[ωB97M-V/SMD//B3LYP-D4] Ga(OH)2(H2O)-AsH2 + H2O2 reaction in water (Ga–As bond oxidation, cluster model of GaAs), concerted oxidation pathway, an alternative to the lowest one located, 3 additional explicit waters, etchant concentration 1 mol/L (remark: this method missed its lab check; probably too high, as this functional overestimates saddles with a long O-O bond; the metal has fewer neighbors than in many solids, so may react far more easily than its film; the metal may hold too few waters; ωB97M-V's barriers on metals are below measured ones): Gibbs energy barrier at 25 °C (largest rise from the reactants or any minimum reached first) = 122.8 kJ/mol
[HSE06 + one-dimensional multiphonon theory] wurtzite ZnO (P63mc), Cu on Zn's site next to a vacancy of O, net spin 1 μB at charge 0 and 0 μB at charge -1 (remark: one charge is never the lowest (negative U); the carrier changes its orbital on the way; such values missed their lab check badly, and real capture can be far faster): direct multiphonon capture cross-section at 300 K (electron capture at charge 0) = 8.2e-17 cm², direct multiphonon capture cross-section at 150 K (electron capture at charge 0) = 5.9e-17 cm², direct multiphonon capture cross-section at 450 K (electron capture at charge 0) = 8.5e-17 cm², direct multiphonon capture coefficient at 300 K (electron capture at charge 0) = 1.9e-09 cm³/s, activation energy of the capture cross-section near 300 K (electron capture at charge 0) = 0.01 eV